When a surface Mo atom (bonded to 10 Mo, and to Co of the adsorbate; 0.1 Å above the adsorbate-free surface's top heavy atom; one of 3 alike) beside the adsorbed product of the step Co(C5H5)(CO)* → Co(C5H5)* + CO* (earlier: CoCp(CO)2 dissociates at its bond to CO) on bare Mo(110) (coverage 0.89 per nm²) is calculated with r2SCAN on r2SCAN+rVV10 geometries (remark: the product may have lower forms), the Mo Bader charge (ground state) is 0.11 e, the net Bader charge of the core-ionized molybdenum atom, core-hole charge included is -0.36 e and the range of initial-state Mo 3d5/2 core-level shifts among like atoms (max − min) is 0.11 eV.